Relaxed structures from a DFT study of Mn substituting for Ni at the Σ9 (221)[1-10] symmetric tilt grain boundary in CsCl-type NiAl

They can include metastable forms and reference structures, such as a clean host or a free molecule. Learned potentials proposed many of the starting structures, and made any amorphous part.

A periodic cell (Al84MnNi83, net moment 4.1 μB), relaxed in r2SCAN with the first 21 atoms held:
168
Lattice="6.075 6.075 0 -6.075 6.075 0 0 0 27.7289" pbc="T T T"
Al -4.05 4.291 0.31
Al 0 4.291 0.31
Al 4.05 4.291 0.31
Ni 0 2.107 1.282
Ni -4.05 6.519 1.345
Ni 0 6.519 1.345
Ni 4.05 6.519 1.345
Ni -2.025 8.182 1.282
Ni 2.025 8.182 1.282
Ni -2.025 4.365 26.165
Ni 2.025 4.366 26.165
Ni 0 10.44 26.165
Ni -4.05 5.968 26.339
Ni 0 5.968 26.339
Ni 4.05 5.968 26.339
Al -2.025 2.268 27.45
Al 2.025 2.268 27.45
Al 0 8.343 27.45
Al 0 0.327 27.491
Al -2.025 6.402 27.491
Al 2.025 6.402 27.491
Al -2.025 5.581 2.277
Al 2.025 5.581 2.278
Al 0 11.656 2.277
Al -2.026 2.737 2.739
Al 2.025 2.737 2.739
Ni -4.053 4.203 2.733
Ni -0.002 4.204 2.733
Ni 4.049 4.203 2.733
Al -0.001 8.81 2.739
Ni -0.001 1.589 3.652
Ni -2.025 7.661 3.653
Ni 2.023 7.661 3.653
Al -4.051 6.26 3.996
Al -0.001 6.259 4
Al 4.05 6.261 3.996
Ni -2.028 4.809 4.524
Ni 2.025 4.809 4.524
Ni -0.002 10.883 4.524
Al -0.001 3.523 5.028
Al -2.025 9.594 5.029
Al 2.023 9.594 5.028
Ni -2.026 2.166 5.425
Ni 2.023 2.166 5.425
Ni -0.001 8.238 5.431
Al -0.001 0.805 5.94
Al -2.026 6.877 5.944
Al 2.024 6.877 5.943
Ni -4.053 5.542 6.394
Ni -0.001 5.543 6.405
Ni 4.052 5.542 6.395
Al -2.027 4.187 6.899
Al 2.024 4.187 6.899
Al -0.002 10.259 6.9
Ni -0.002 2.837 7.385
Ni -2.026 8.906 7.385
Ni 2.021 8.906 7.385
Al -4.052 7.572 7.821
Al -0.002 7.573 7.83
Al 4.047 7.572 7.82
Ni -0.002 0.139 8.338
Ni -2.027 6.215 8.348
Ni 2.023 6.215 8.348
Al -4.052 4.863 8.763
Al -0.003 4.868 8.78
Al 4.047 4.862 8.763
Ni -2.027 3.547 9.279
Ni 2.022 3.547 9.28
Ni -0.002 9.627 9.292
Al -0.003 2.129 9.753
Al -2.026 8.205 9.764
Al 2.02 8.205 9.765
Ni -4.053 6.843 10.127
Ni 4.047 6.843 10.126
Ni -0.003 6.86 10.149
Al -2.026 5.589 10.869
Al 2.02 5.589 10.869
Al -0.003 11.675 10.861
Ni -4.047 4.131 11.06
Ni -0.002 4.111 11.075
Ni 4.043 4.131 11.06
Al -2.034 2.8 11.609
Al 2.027 2.8 11.609
Al -0.004 8.917 11.639
Ni -0.004 1.755 12.273
Ni -2.013 7.804 12.296
Ni 2.005 7.805 12.297
Ni -4.039 6.213 12.445
Ni -0.004 6.161 12.441
Ni 4.031 6.213 12.445
Al -2.089 9.917 13.513
Al 2.081 9.917 13.512
Al -0.004 3.823 13.58
Al -2.016 5.771 13.623
Al 2.009 5.771 13.623
Al -0.004 11.939 13.588
Al -0.005 7.811 14.121
Al -4.041 7.891 14.162
Al 4.033 7.89 14.163
Ni -2.046 3.991 15.161
Ni 2.038 3.991 15.161
Ni -4.074 5.637 15.162
Ni -0.003 5.635 15.226
Ni 4.067 5.637 15.163
Mn -0.003 10.099 15.269
Al -2.039 6.573 16.147
Al 2.033 6.573 16.147
Al -0.003 0.536 16.157
Al -0.003 3.356 16.612
Ni -4.073 7.939 16.603
Ni 4.068 7.939 16.603
Ni -0.002 7.99 16.574
Al -2.104 9.391 16.75
Al 2.098 9.391 16.751
Ni -1.994 4.517 17.553
Ni 1.99 4.517 17.553
Ni -0.002 10.556 17.59
Al -4.054 5.892 17.882
Al -0.003 5.913 17.886
Al 4.048 5.892 17.882
Ni -0.003 1.264 18.417
Ni -2.032 7.329 18.407
Ni 2.025 7.329 18.407
Al -2.026 2.561 18.909
Al 2.021 2.561 18.909
Al -0.003 8.611 18.923
Ni -0.002 3.92 19.327
Ni -2.023 9.993 19.334
Ni 2.02 9.992 19.334
Al -2.029 5.277 19.842
Al 2.024 5.277 19.842
Al -0.002 11.361 19.863
Ni -4.054 6.616 20.29
Ni -0.002 6.608 20.299
Ni 4.05 6.616 20.29
Al -0.003 1.897 20.791
Al -2.029 7.967 20.79
Al 2.024 7.967 20.79
Ni -2.028 3.248 21.27
Ni 2.023 3.248 21.271
Ni -0.003 9.319 21.277
Al -4.053 4.586 21.724
Al -0.003 4.583 21.722
Al 4.047 4.586 21.724
Ni -2.028 5.944 22.242
Ni 2.021 5.944 22.242
Ni -0.003 12.024 22.254
Al -4.051 7.295 22.665
Al -0.002 7.292 22.669
Al 4.046 7.295 22.665
Ni -0.002 2.535 23.179
Ni -2.026 8.609 23.178
Ni 2.021 8.609 23.178
Al -2.028 3.95 23.651
Al 2.024 3.95 23.651
Al -0.002 10.025 23.652
Ni -4.052 5.307 24.033
Ni -0.002 5.301 24.033
Ni 4.047 5.307 24.033
Al -0.002 0.495 24.755
Al -2.026 6.569 24.751
Al 2.022 6.569 24.751
Ni -4.052 8.037 24.967
Ni -0.003 8.038 24.969
Ni 4.046 8.037 24.967
Al -0.001 3.269 25.517
Al -2.026 9.345 25.516
Al 2.024 9.345 25.516

A slab (Al84MnNi83, net moment 4.4 μB), relaxed in r2SCAN with the first 21 atoms held:
168
Lattice="6.075 6.075 0 -6.075 6.075 0 0 0 39.63" pbc="T T F"
Ni -2.024 4.349 16.581
Ni 2.026 4.349 16.581
Ni 0.001 10.424 16.581
Ni -4.049 5.957 16.733
Ni 0.001 5.957 16.733
Ni 4.051 5.957 16.733
Al -2.024 2.251 17.849
Al 2.026 2.251 17.849
Al 0.001 8.326 17.849
Al 0.001 0.313 17.891
Al -2.024 6.388 17.891
Al 2.026 6.388 17.891
Al -4.049 4.27 18.435
Al 0.001 4.27 18.435
Al 4.051 4.27 18.435
Ni 0.001 2.087 19.417
Ni -2.024 8.162 19.417
Ni 2.026 8.162 19.417
Ni -4.049 6.499 19.472
Ni 0.001 6.499 19.472
Ni 4.051 6.499 19.472
Al 0.003 0.61 6.497
Al -2.022 6.685 6.497
Al 2.028 6.685 6.497
Ni -4.047 8.02 7.014
Ni 0.003 8.02 7.013
Ni 4.053 8.02 7.013
Al 0.002 3.304 7.236
Al -2.023 9.379 7.236
Al 2.027 9.379 7.236
Ni -2.022 4.577 7.86
Ni 2.028 4.577 7.86
Ni 0.003 10.652 7.86
Al -4.048 5.936 8.209
Al 0.002 5.936 8.209
Al 4.052 5.936 8.209
Ni 0.002 1.225 8.837
Ni -2.023 7.3 8.837
Ni 2.027 7.3 8.837
Al -2.024 2.574 9.283
Al 2.026 2.574 9.283
Al 0.001 8.649 9.283
Ni 0.002 3.94 9.694
Ni -2.023 10.015 9.694
Ni 2.027 10.015 9.694
Al -2.024 5.277 10.21
Al 2.026 5.277 10.21
Al 0.001 11.352 10.21
Ni -4.049 6.618 10.672
Ni 0.001 6.618 10.672
Ni 4.051 6.618 10.672
Al 0.001 1.907 11.177
Al -2.024 7.981 11.177
Al 2.026 7.981 11.177
Ni -2.024 3.257 11.645
Ni 2.026 3.257 11.645
Ni 0.001 9.332 11.645
Al -4.049 4.59 12.102
Al 0.001 4.59 12.102
Al 4.051 4.59 12.102
Ni -2.025 5.953 12.623
Ni 2.025 5.953 12.623
Ni 0 12.028 12.623
Al -4.05 7.306 13.047
Al 0 7.306 13.047
Al 4.05 7.306 13.047
Ni 0 2.539 13.568
Ni -2.025 8.614 13.568
Ni 2.025 8.614 13.568
Al -2.025 3.952 14.038
Al 2.025 3.953 14.038
Al 0 10.027 14.038
Ni -4.051 5.316 14.409
Ni -0.001 5.316 14.409
Ni 4.049 5.316 14.409
Al 0 0.491 15.147
Al -2.025 6.566 15.147
Al 2.025 6.566 15.147
Ni -4.051 8.033 15.359
Ni -0.001 8.033 15.359
Ni 4.049 8.033 15.359
Al 0.001 3.279 15.898
Al -2.024 9.354 15.898
Al 2.026 9.354 15.898
Al -2.024 5.571 20.412
Al 2.026 5.571 20.412
Al 0.001 11.646 20.412
Al -2.024 2.721 20.873
Al 2.025 2.72 20.873
Ni -4.051 4.188 20.868
Ni 0 4.189 20.867
Ni 4.049 4.189 20.867
Al 0 8.795 20.873
Ni 0 1.576 21.797
Ni -2.026 7.651 21.797
Ni 2.025 7.652 21.796
Al -4.05 6.248 22.136
Al 0 6.249 22.134
Al 4.051 6.249 22.134
Ni -2.025 4.798 22.663
Ni 2.025 4.801 22.663
Ni 0 10.873 22.663
Al 0.001 3.51 23.167
Al -2.025 9.585 23.168
Al 2.025 9.586 23.17
Ni -2.025 2.153 23.573
Ni 2.025 2.152 23.574
Ni -0.001 8.227 23.573
Al 0.001 0.79 24.09
Al -2.026 6.865 24.091
Al 2.025 6.867 24.089
Ni -4.051 5.531 24.541
Ni -0.001 5.532 24.536
Ni 4.05 5.532 24.535
Al -2.025 4.177 25.046
Al 2.024 4.178 25.04
Al -0.001 10.251 25.045
Ni 0.003 2.822 25.523
Ni -2.029 8.896 25.523
Ni 2.024 8.897 25.526
Al -4.051 7.558 25.982
Al -0.002 7.561 25.977
Al 4.05 7.561 25.977
Ni -0.001 0.127 26.498
Ni -2.026 6.201 26.499
Ni 2.024 6.204 26.494
Al -4.052 4.855 26.922
Al -0.002 4.857 26.915
Al 4.049 4.857 26.914
Ni -2.024 3.55 27.435
Ni 2.024 3.558 27.421
Ni -0.004 9.625 27.435
Al 0.001 2.12 27.893
Al -2.03 8.195 27.894
Al 2.023 8.2 27.891
Ni -4.052 6.82 28.319
Ni 0 6.828 28.301
Ni 4.047 6.828 28.3
Al -2.025 5.58 29.069
Al 2.024 5.582 29.072
Al -0.003 11.655 29.068
Ni -4.05 4.121 29.233
Ni -0.004 4.123 29.221
Ni 4.053 4.123 29.221
Al -2.019 2.79 29.748
Al 2.024 2.811 29.723
Al -0.008 8.865 29.748
Ni 0.018 1.71 30.384
Ni -2.045 7.785 30.385
Ni 2.023 7.791 30.369
Ni 0.006 6.196 30.619
Ni 4.044 6.197 30.619
Ni -4.049 6.158 30.665
Al 0.023 3.798 31.671
Al -2.049 9.874 31.671
Al 2.025 9.851 31.699
Al -2.021 5.951 31.926
Al -0.003 12.026 31.925
Al 2.026 6.003 31.973
Al -4.052 7.922 32.261
Al -0.015 7.89 32.306
Al 4.065 7.89 32.306
Ni -2.007 4.014 33.144
Ni 2.024 4.014 33.132
Ni -0.017 5.59 33.142
Ni 4.069 5.59 33.143
Ni -0.019 10.089 33.143
Mn -4.051 5.486 33.664

A slab (Al84MnNi83, net moment 4.5 μB), relaxed in r2SCAN with the first 21 atoms held:
168
Lattice="6.075 6.075 0 -6.075 6.075 0 0 0 39.63" pbc="T T F"
Ni -2.024 4.349 16.581
Ni 2.026 4.349 16.581
Ni 0.001 10.424 16.581
Ni -4.049 5.957 16.733
Ni 0.001 5.957 16.733
Ni 4.051 5.957 16.733
Al -2.024 2.251 17.849
Al 2.026 2.251 17.849
Al 0.001 8.326 17.849
Al 0.001 0.313 17.891
Al -2.024 6.388 17.891
Al 2.026 6.388 17.891
Al -4.049 4.27 18.435
Al 0.001 4.27 18.435
Al 4.051 4.27 18.435
Ni 0.001 2.087 19.417
Ni -2.024 8.162 19.417
Ni 2.026 8.162 19.417
Ni -4.049 6.499 19.472
Ni 0.001 6.499 19.472
Ni 4.051 6.499 19.472
Al 0.003 0.61 6.496
Al -2.022 6.685 6.496
Al 2.028 6.685 6.496
Ni -4.046 8.021 7.014
Ni 0.004 8.02 7.014
Ni 4.054 8.021 7.014
Al 0.003 3.304 7.236
Al -2.022 9.379 7.236
Al 2.028 9.379 7.236
Ni -2.022 4.577 7.86
Ni 2.028 4.577 7.86
Ni 0.003 10.652 7.86
Al -4.048 5.936 8.208
Al 0.002 5.936 8.208
Al 4.052 5.936 8.209
Ni 0.002 1.225 8.837
Ni -2.023 7.3 8.837
Ni 2.027 7.3 8.837
Al -2.024 2.574 9.284
Al 2.026 2.574 9.283
Al 0.002 8.649 9.283
Ni 0.002 3.94 9.694
Ni -2.023 10.015 9.694
Ni 2.027 10.015 9.694
Al -2.024 5.277 10.21
Al 2.026 5.277 10.21
Al 0.001 11.352 10.21
Ni -4.048 6.618 10.672
Ni 0.002 6.618 10.672
Ni 4.052 6.618 10.672
Al 0.001 1.907 11.177
Al -2.024 7.982 11.177
Al 2.026 7.982 11.177
Ni -2.024 3.258 11.645
Ni 2.026 3.257 11.645
Ni 0.001 9.332 11.645
Al -4.049 4.591 12.102
Al 0.001 4.591 12.102
Al 4.051 4.591 12.102
Ni -2.025 5.954 12.623
Ni 2.025 5.954 12.623
Ni 0 12.029 12.623
Al -4.049 7.306 13.047
Al 0 7.306 13.047
Al 4.05 7.306 13.047
Ni 0 2.54 13.568
Ni -2.025 8.614 13.568
Ni 2.025 8.614 13.568
Al -2.025 3.953 14.038
Al 2.025 3.953 14.038
Al 0 10.028 14.038
Ni -4.051 5.316 14.409
Ni -0.001 5.316 14.409
Ni 4.049 5.316 14.409
Al 0 0.491 15.147
Al -2.025 6.566 15.147
Al 2.025 6.566 15.147
Ni -4.051 8.033 15.359
Ni -0.001 8.033 15.359
Ni 4.049 8.033 15.359
Al 0.001 3.279 15.898
Al -2.024 9.354 15.898
Al 2.026 9.354 15.898
Al -2.024 5.573 20.413
Al 2.026 5.573 20.413
Al 0.001 11.645 20.412
Al -2.025 2.721 20.873
Al 2.025 2.721 20.873
Ni -4.051 4.189 20.869
Ni -0.001 4.19 20.866
Ni 4.049 4.189 20.869
Al 0 8.795 20.874
Ni -0.001 1.576 21.794
Ni -2.026 7.654 21.798
Ni 2.025 7.654 21.798
Al -4.05 6.249 22.137
Al 0 6.248 22.136
Al 4.05 6.249 22.137
Ni -2.027 4.8 22.665
Ni 2.027 4.801 22.665
Ni 0 10.874 22.663
Al 0 3.512 23.162
Al -2.024 9.585 23.171
Al 2.023 9.585 23.172
Ni -2.026 2.155 23.573
Ni 2.024 2.154 23.573
Ni -0.001 8.227 23.571
Al -0.001 0.791 24.084
Al -2.027 6.866 24.09
Al 2.024 6.866 24.09
Ni -4.055 5.529 24.543
Ni -0.001 5.525 24.537
Ni 4.052 5.529 24.543
Al -2.031 4.177 25.048
Al 2.027 4.177 25.048
Al -0.002 10.25 25.048
Ni -0.002 2.825 25.51
Ni -2.022 8.897 25.53
Ni 2.018 8.898 25.531
Al -4.051 7.56 25.973
Al -0.002 7.555 25.974
Al 4.046 7.561 25.973
Ni -0.002 0.133 26.48
Ni -2.029 6.2 26.497
Ni 2.025 6.2 26.497
Al -4.06 4.859 26.933
Al -0.003 4.851 26.916
Al 4.054 4.858 26.932
Ni -2.031 3.543 27.439
Ni 2.025 3.542 27.439
Ni -0.003 9.608 27.438
Al -0.004 2.139 27.876
Al -2.027 8.192 27.898
Al 2.02 8.192 27.898
Ni -0.003 6.814 28.317
Ni -4.074 6.86 28.302
Ni 4.068 6.86 28.302
Al -2.092 5.56 29.02
Al 2.086 5.56 29.019
Al -0.003 11.648 29.028
Ni -0.002 4.151 29.247
Ni -4.066 4.094 29.251
Ni 4.062 4.094 29.25
Al -2.036 2.804 29.775
Al 2.031 2.803 29.775
Al -0.002 8.905 29.781
Ni -0.003 1.692 30.331
Ni -1.992 7.739 30.383
Ni 1.988 7.739 30.383
Ni -4.032 6.193 30.615
Ni 4.028 6.193 30.615
Mn -0.001 6.168 30.656
Al -0.002 3.674 31.736
Al -2.055 9.841 31.707
Al 2.051 9.84 31.707
Al -0.001 11.978 31.835
Al -2.134 6.125 32.16
Al 2.131 6.128 32.163
Al -4.17 7.869 32.343
Al 4.167 7.869 32.343
Al -0.003 7.97 32.444
Ni -0.002 5.606 33.048
Ni -2.024 4.008 33.092
Ni 2.018 4.009 33.09
Ni -4.148 5.568 33.173
Ni 4.146 5.569 33.174
Ni -0.002 10.137 33.195

A slab (Al84MnNi83, net moment 4.3 μB), relaxed in r2SCAN with the first 21 atoms held:
168
Lattice="6.075 6.075 0 -6.075 6.075 0 0 0 39.63" pbc="T T F"
Ni -2.024 4.349 16.581
Ni 2.026 4.349 16.581
Ni 0.001 10.424 16.581
Ni -4.049 5.957 16.733
Ni 0.001 5.957 16.733
Ni 4.051 5.957 16.733
Al -2.024 2.251 17.849
Al 2.026 2.251 17.849
Al 0.001 8.326 17.849
Al 0.001 0.313 17.891
Al -2.024 6.388 17.891
Al 2.026 6.388 17.891
Al -4.049 4.27 18.435
Al 0.001 4.27 18.435
Al 4.051 4.27 18.435
Ni 0.001 2.087 19.417
Ni -2.024 8.162 19.417
Ni 2.026 8.162 19.417
Ni -4.049 6.499 19.472
Ni 0.001 6.499 19.472
Ni 4.051 6.499 19.472
Al 0.003 0.61 6.496
Al -2.022 6.685 6.496
Al 2.028 6.685 6.496
Ni -4.047 8.02 7.014
Ni 0.003 8.02 7.014
Ni 4.053 8.02 7.014
Al 0.002 3.304 7.236
Al -2.023 9.379 7.236
Al 2.027 9.379 7.236
Ni -2.022 4.577 7.86
Ni 2.028 4.577 7.86
Ni 0.003 10.652 7.86
Al -4.048 5.936 8.209
Al 0.002 5.936 8.208
Al 4.052 5.936 8.209
Ni 0.002 1.225 8.837
Ni -2.023 7.3 8.837
Ni 2.027 7.3 8.837
Al -2.024 2.574 9.283
Al 2.026 2.574 9.283
Al 0.001 8.649 9.283
Ni 0.002 3.94 9.694
Ni -2.023 10.015 9.694
Ni 2.027 10.015 9.694
Al -2.024 5.277 10.21
Al 2.026 5.277 10.21
Al 0.001 11.352 10.21
Ni -4.048 6.618 10.672
Ni 0.002 6.618 10.672
Ni 4.051 6.618 10.672
Al 0.001 1.907 11.177
Al -2.024 7.982 11.177
Al 2.026 7.982 11.177
Ni -2.024 3.257 11.645
Ni 2.026 3.257 11.645
Ni 0.001 9.332 11.645
Al -4.049 4.591 12.102
Al 0.001 4.591 12.102
Al 4.051 4.591 12.102
Ni -2.025 5.953 12.623
Ni 2.025 5.954 12.623
Ni 0 12.028 12.623
Al -4.05 7.306 13.047
Al 0 7.306 13.047
Al 4.05 7.306 13.047
Ni 0 2.539 13.568
Ni -2.025 8.614 13.568
Ni 2.025 8.614 13.568
Al -2.025 3.953 14.038
Al 2.025 3.953 14.038
Al 0 10.027 14.038
Ni -4.051 5.316 14.409
Ni -0.001 5.316 14.409
Ni 4.049 5.316 14.409
Al 0 0.491 15.147
Al -2.025 6.566 15.147
Al 2.025 6.566 15.147
Ni -4.051 8.033 15.359
Ni -0.001 8.033 15.359
Ni 4.049 8.033 15.359
Al 0.001 3.279 15.898
Al -2.024 9.354 15.898
Al 2.026 9.354 15.898
Al -2.024 5.571 20.412
Al 2.026 5.571 20.412
Al 0.001 11.646 20.412
Al -2.025 2.721 20.873
Al 2.025 2.721 20.873
Ni -4.051 4.188 20.867
Ni -0.001 4.189 20.867
Ni 4.05 4.188 20.867
Al 0 8.795 20.874
Ni 0 1.578 21.797
Ni -2.026 7.651 21.797
Ni 2.025 7.651 21.797
Al -4.05 6.249 22.134
Al 0 6.248 22.136
Al 4.051 6.249 22.134
Ni -2.026 4.8 22.663
Ni 2.026 4.8 22.663
Ni 0 10.873 22.663
Al 0 3.513 23.168
Al -2.025 9.585 23.169
Al 2.025 9.585 23.169
Ni -2.025 2.153 23.574
Ni 2.023 2.152 23.574
Ni -0.001 8.226 23.575
Al -0.001 0.791 24.09
Al -2.026 6.866 24.091
Al 2.025 6.866 24.091
Ni -4.053 5.532 24.535
Ni -0.001 5.533 24.54
Ni 4.051 5.532 24.535
Al -2.026 4.179 25.043
Al 2.024 4.179 25.043
Al -0.001 10.25 25.045
Ni -0.001 2.824 25.522
Ni -2.028 8.896 25.525
Ni 2.025 8.896 25.525
Al -4.052 7.559 25.978
Al -0.001 7.562 25.98
Al 4.049 7.559 25.978
Ni -0.001 0.125 26.495
Ni -2.026 6.203 26.502
Ni 2.024 6.203 26.502
Al -4.052 4.855 26.912
Al -0.002 4.859 26.921
Al 4.048 4.856 26.912
Ni -2.025 3.551 27.426
Ni 2.022 3.551 27.426
Ni -0.002 9.629 27.439
Al -0.002 2.12 27.89
Al -2.028 8.197 27.898
Al 2.024 8.197 27.898
Ni -4.053 6.819 28.303
Ni -0.002 6.836 28.306
Ni 4.048 6.819 28.303
Al -2.026 5.584 29.08
Al 2.023 5.584 29.08
Al -0.002 11.66 29.088
Ni -4.046 4.129 29.217
Ni 0 4.12 29.225
Ni 4.045 4.129 29.217
Al -2.023 2.79 29.735
Al 2.02 2.79 29.735
Al -0.001 8.885 29.752
Ni -0.001 1.721 30.381
Ni -2.021 7.805 30.402
Ni 2.019 7.805 30.402
Ni -4.056 6.196 30.632
Ni 0 6.178 30.614
Ni 4.056 6.196 30.632
Al 0 3.791 31.692
Al -2.097 9.885 31.655
Al 2.097 9.884 31.654
Al -2.016 5.993 31.959
Al 2.017 5.993 31.959
Al 0 12.117 31.999
Al -4.048 7.904 32.313
Al 0 7.889 32.276
Al 4.047 7.904 32.313
Ni -2.027 4.023 33.149
Ni 2.026 4.022 33.149
Ni -4.063 5.572 33.141
Ni 4.065 5.572 33.141
Ni 0.001 5.594 33.152
Mn 0.002 10.153 33.707

A slab (Al84MnNi83, net moment 3.9 μB), relaxed in r2SCAN with the first 21 atoms held:
168
Lattice="6.075 6.075 0 -6.075 6.075 0 0 0 39.63" pbc="T T F"
Ni -2.024 4.349 16.581
Ni 2.026 4.349 16.581
Ni 0.001 10.424 16.581
Ni -4.049 5.957 16.733
Ni 0.001 5.957 16.733
Ni 4.051 5.957 16.733
Al -2.024 2.251 17.849
Al 2.026 2.251 17.849
Al 0.001 8.326 17.849
Al 0.001 0.313 17.891
Al -2.024 6.388 17.891
Al 2.026 6.388 17.891
Al -4.049 4.27 18.435
Al 0.001 4.27 18.435
Al 4.051 4.27 18.435
Ni 0.001 2.087 19.417
Ni -2.024 8.162 19.417
Ni 2.026 8.162 19.417
Ni -4.049 6.499 19.472
Ni 0.001 6.499 19.472
Ni 4.051 6.499 19.472
Al 2.025 6.599 6.354
Al 0.024 0.613 6.479
Al -2.047 6.688 6.48
Ni -4.049 8.034 7.009
Ni 0.044 8.002 7.026
Ni 4.009 8.001 7.026
Al 2.026 9.465 7.094
Al -0.004 3.281 7.231
Al -2.02 9.356 7.231
Ni -2.039 4.563 7.824
Ni 0.016 10.637 7.824
Ni 2.026 4.595 7.858
Al -4.05 5.943 8.209
Al -0.05 5.887 8.156
Al 4.101 5.887 8.156
Mn 2.026 7.349 8.717
Ni 0.002 1.211 8.835
Ni -2.026 7.287 8.835
Al -1.95 2.619 9.301
Al 2.024 2.569 9.28
Al -0.075 8.694 9.301
Ni 0.02 3.961 9.694
Ni -2.044 10.035 9.694
Ni 2.026 9.976 9.65
Al 2.025 5.248 10.243
Al -2.027 5.272 10.203
Al 0.002 11.346 10.203
Ni 0.022 6.631 10.631
Ni 4.029 6.63 10.63
Ni -4.05 6.602 10.67
Al 0.006 1.904 11.174
Al -2.031 7.978 11.175
Al 2.025 8.001 11.208
Ni 2.025 3.244 11.659
Ni -2.014 3.262 11.663
Ni -0.011 9.336 11.663
Al -4.05 4.586 12.095
Al 0.003 4.597 12.102
Al 4.047 4.597 12.102
Ni -2.024 5.948 12.614
Ni 2.023 5.963 12.636
Ni -0.003 12.023 12.614
Al -4.05 7.298 13.049
Al -0.005 7.305 13.042
Al 4.055 7.305 13.041
Ni 0.002 2.539 13.565
Ni -2.028 8.615 13.565
Ni 2.025 8.615 13.578
Al -2.024 3.954 14.042
Al 2.025 3.955 14.041
Al -0.002 10.03 14.042
Ni -4.051 5.311 14.409
Ni -0.003 5.321 14.409
Ni 4.051 5.322 14.408
Al 0.002 0.492 15.146
Al -2.028 6.567 15.146
Al 2.024 6.567 15.152
Ni -4.051 8.034 15.358
Ni -0.004 8.032 15.357
Ni 4.052 8.032 15.357
Al 0.001 3.28 15.896
Al -2.025 9.355 15.896
Al 2.025 9.352 15.903
Al -2.024 5.57 20.412
Al 2.026 5.57 20.412
Al 0.001 11.645 20.412
Al -2.025 2.72 20.873
Al 2.025 2.72 20.874
Ni -4.051 4.189 20.867
Ni -0.001 4.188 20.867
Ni 4.049 4.188 20.867
Al 0 8.795 20.873
Ni -0.001 1.576 21.796
Ni -2.026 7.651 21.796
Ni 2.024 7.65 21.796
Al -4.05 6.248 22.136
Al 0 6.247 22.136
Al 4.05 6.247 22.136
Ni -2.026 4.797 22.662
Ni 2.025 4.797 22.662
Ni 0 10.872 22.662
Al 0 3.51 23.168
Al -2.025 9.585 23.168
Al 2.024 9.584 23.168
Ni -2.026 2.151 23.573
Ni 2.024 2.151 23.573
Ni -0.001 8.226 23.573
Al -0.001 0.789 24.09
Al -2.026 6.864 24.09
Al 2.024 6.864 24.09
Ni -4.052 5.53 24.538
Ni -0.002 5.53 24.538
Ni 4.048 5.53 24.538
Al -2.027 4.177 25.044
Al 2.023 4.177 25.044
Al -0.002 10.252 25.044
Ni -0.002 2.823 25.523
Ni -2.027 8.898 25.523
Ni 2.023 8.898 25.523
Al -4.052 7.558 25.977
Al -0.002 7.558 25.977
Al 4.048 7.559 25.977
Ni -0.002 0.126 26.499
Ni -2.027 6.201 26.499
Ni 2.023 6.201 26.499
Al -4.053 4.856 26.919
Al -0.003 4.856 26.919
Al 4.047 4.856 26.919
Ni -2.028 3.548 27.432
Ni 2.022 3.548 27.432
Ni -0.003 9.623 27.432
Al -0.004 2.122 27.89
Al -2.029 8.197 27.89
Al 2.021 8.197 27.89
Ni -4.053 6.828 28.304
Ni -0.003 6.828 28.305
Ni 4.046 6.828 28.304
Al -2.028 5.578 29.068
Al 2.022 5.578 29.068
Al -0.003 11.653 29.068
Ni -4.052 4.117 29.227
Ni -0.002 4.116 29.227
Ni 4.048 4.116 29.227
Al -2.028 2.797 29.747
Al 2.022 2.797 29.747
Al -0.003 8.872 29.747
Ni -0.003 1.709 30.372
Ni -2.028 7.784 30.372
Ni 2.022 7.784 30.372
Ni -4.052 6.186 30.623
Ni -0.002 6.185 30.623
Ni 4.048 6.186 30.623
Al -0.002 3.772 31.683
Al -2.027 9.847 31.683
Al 2.022 9.847 31.683
Al -2.027 5.977 31.944
Al 2.023 5.977 31.944
Al -0.002 12.052 31.944
Al -4.053 7.882 32.301
Al -0.003 7.881 32.301
Al 4.047 7.881 32.301
Ni -2.028 4 33.119
Ni 2.022 4 33.119
Ni -4.051 5.574 33.133
Ni -0.002 5.574 33.133
Ni 4.048 5.574 33.133
Ni -0.003 10.075 33.119
